amorphous SiO2 with 4.1 OH per nm², phenol adsorbed, 1.45 nm² cell by transition-state theory on ωB97M-V//r2SCAN+rVV10 (remark: not checked against measurements; one patch of a glass that a learned potential made; the reference surface relaxed to a lower form; the slab has a lower form) -> Arrhenius Ea for molecular desorption at 250 °C 1.06 eV, lg(k_des/s⁻¹), molecular desorption, T = 150 °C 5.5, lg(k_des/s⁻¹), molecular desorption, T = 250 °C 8.0, lg(k_des/s⁻¹), molecular desorption, T = 350 °C 9.6, lg(k_des/s⁻¹), molecular desorption, T = 450 °C 10.7
NH₂/NH-terminated amorphous Si₃N₄ (4.3 NH₂/nm², 4.3 NH/nm²), MoF6 adsorbed, cell footprint 1.16 nm² by transition-state theory on HSE06-D3(BJ)//r2SCAN+rVV10 (remark: not checked against measurements; one patch of a glass that a learned potential made; the slab has a lower form) -> Arrhenius Ea for molecular desorption at 250 °C 1.02 eV, lg(k_des/s⁻¹), molecular desorption, T = 150 °C 5.4, lg(k_des/s⁻¹), molecular desorption, T = 250 °C 7.8, lg(k_des/s⁻¹), molecular desorption, T = 350 °C 9.3, lg(k_des/s⁻¹), molecular desorption, T = 450 °C 10.4
W (110), bare, MoO2Cl2 adsorbed on a full inhibitor layer of 3-hexyne (bound by hexyne → C6H9* + ½ H2; 3.4 per nm²), cell footprint 1.48 nm² by transition-state theory on optB88-vdW//r2SCAN+rVV10 (remark: not checked against measurements; with estimated vibrations) -> Arrhenius Ea for molecular desorption at 400 °C 0.53 eV, lg(k_des/s⁻¹), molecular desorption, T = 250 °C 11.3, lg(k_des/s⁻¹), molecular desorption, T = 400 °C 12.5, lg(k_des/s⁻¹), molecular desorption, T = 550 °C 13.2
Ru (0001), bare, tetrakis(tert-butoxo)hafnium adsorbed, cell footprint 1.57 nm² by transition-state theory on optB88-vdW//r2SCAN+rVV10 (remark: not checked against measurements) -> Arrhenius Ea for molecular desorption at 250 °C 2.42 eV, lg(k_des/s⁻¹), molecular desorption, T = 150 °C -6.2, lg(k_des/s⁻¹), molecular desorption, T = 250 °C -0.7, lg(k_des/s⁻¹), molecular desorption, T = 350 °C 3.0, lg(k_des/s⁻¹), molecular desorption, T = 450 °C 5.7